* the reaction CH2CHCHCCH2* → CH2CCHCCH2* + H* on Ni/Si-terminated NiSi(010) (axes b < a < c): rev-vdW-DF2 (remark: not checked against measurements) ΔE_rxn (species adsorbed separately) 0.04 eV